PW6B95-D3(BJ)//ωB97X-D3(BJ) run on the gas-phase protolysis NbCp(CO)4 + CH3OH → Nb(CH3O)(CO)4 + CpH (remark: the same calculation in ωB97M-V missed its lab check on activation energies; the saddle lies below the separated products) finished: activation enthalpy at 298 K (from separated reactants, singlet path) = 126.9 kJ/mol
PW6B95-D3(BJ)//ωB97X-D3(BJ) run on Al(C2H5)(OH)2 + H2O → Al(OH)3 + C2H6 (gas-phase protonolysis) (remark: the same calculation in ωB97M-V missed its lab check on activation energies) finished: activation enthalpy at 298 K (from separated reactants, singlet path) = -5.1 kJ/mol
PW6B95-D3(BJ)//ωB97X-D3(BJ) run on gas-phase ligand-exchange reaction IrCl(CO)3 + SiH3N(CH3)2 → Ir(N(CH3)2)(CO)3 + SiH3Cl (remark: not checked against measurements; the saddle lies below the separated products) finished: activation enthalpy at 298 K (from separated reactants, singlet path) = 39.0 kJ/mol
PBE0-D3(BJ)//ωB97X-D3(BJ) run on gas-phase protolysis MnCp2 + HBr → MnCpBr + CpH (remark: the same calculation in ωB97M-V missed its lab check on activation energies; a ground state's spin is unsure) finished: activation enthalpy at 298 K (from separated reactants, sextet path) = -2.8 kJ/mol
r2SCAN-D4//ωB97X-D3(BJ) run on the gas-phase protolysis Rh(CH2CHCH2)3 + CH3SH → Rh(CH2CHCH2)2(CH3S) + CH3CHCH2 (remark: the same calculation in ωB97M-V missed its lab check on activation energies) finished: activation enthalpy at 298 K (from separated reactants, singlet path) = -3.7 kJ/mol
PBE0-D3(BJ)//ωB97X-D3(BJ) run on gas-phase ligand exchange between Co(CH2CHCH2)(CO)3 and SiH2I2 to form CoI(CO)3 and SiH2ICH2CHCH2 (remark: not checked against measurements) finished: activation enthalpy at 298 K (from separated reactants, triplet path) = 106.3 kJ/mol
PBE0-D3(BJ)//ωB97X-D3(BJ) run on the gas-phase reaction CoCp2 + Si(OCH3)(OSiH3)3 → Co(CH3O)Cp + Si(OSiH3)3(cyclo[CHCHCHCHCH]), second reactant: a molecular model of a methoxy group; surface modeled: silica (remark: not checked against measurements; the saddle lies below the separated products; another of the model's groups binds in the highest saddle, which may lie too low) finished: activation enthalpy at 298 K (from separated reactants, quartet path) = 111.7 kJ/mol
PW6B95-D3(BJ)//ωB97X-D3(BJ) run on oxidative addition RhCl(PF3)(g) + H2S(g) → RhH(SH)Cl(PF3)(g) (remark: the same calculation in ωB97M-V missed its lab check on activation energies) finished: activation enthalpy at 298 K (from separated reactants, triplet path) = 11.2 kJ/mol
r2SCAN-D4//ωB97X-D3(BJ) run on TiBr3F + HF → TiBr2F2 + HBr (gas-phase protonolysis) (remark: the same calculation in ωB97M-V missed its lab check on activation energies) finished: activation enthalpy at 298 K (from separated reactants, singlet path) = 13.3 kJ/mol
r2SCAN-D4//ωB97X-D3(BJ) run on Ti(OH)3Cl + H2O → Ti(OH)4 + HCl (gas-phase protonolysis) (remark: the same calculation in ωB97M-V missed its lab check on activation energies; the saddle lies below the separated products) finished: activation enthalpy at 298 K (from separated reactants, singlet path) = 5.8 kJ/mol
PW6B95-D3(BJ)//ωB97X-D3(BJ) run on gas-phase ligand exchange between NbH2F3 and AlH3 to form NbH3F2 and AlH2F (remark: not checked against measurements; the saddle lies below the separated products) finished: activation enthalpy at 298 K (from separated reactants, singlet path) = -108.6 kJ/mol
ωB97M-V//ωB97X-D3(BJ) run on the gas-phase protolysis NiCp2 + CH3SH → Ni(CH3S)Cp + CpH (remark: this method missed its lab check on activation energies) finished: activation enthalpy at 298 K (from separated reactants, triplet path) = 75.2 kJ/mol
r2SCAN-D4//ωB97X-D3(BJ) run on Sn(CH3O)3Cl + CH3OH → Sn(CH3O)4 + HCl (gas-phase protonolysis) (remark: the same calculation in ωB97M-V missed its lab check on activation energies; the saddle lies below the separated products) finished: activation enthalpy at 298 K (from separated reactants, singlet path) = 25.5 kJ/mol
CCSD(T)//ωB97X-D3(BJ) run on gas-phase ligand exchange between MoO2Cl2 and SiF4 to form MoO2ClF and SiClF3 (remark: not checked against measurements; its basis overbinds saddles with such heavy atoms, so the barrier is probably too low) finished: activation enthalpy at 298 K (from separated reactants, singlet path) = 109.1 kJ/mol
PW6B95-D3(BJ)//ωB97X-D3(BJ) run on gas-phase ligand exchange between GaF3 and GeH4 to form GaHF2 and GeH3F (remark: not checked against measurements) finished: activation enthalpy at 298 K (from separated reactants, singlet path) = 20.1 kJ/mol
PBE0-D3(BJ)//ωB97X-D3(BJ) run on gas-phase ligand exchange between Sn(C2H5)2(CH3)2 and Zn(C2H5)2 to form Sn(C2H5)3(CH3) and Zn(C2H5)(CH3) (remark: not checked against measurements) finished: activation enthalpy at 298 K (from separated reactants, singlet path) = 120.3 kJ/mol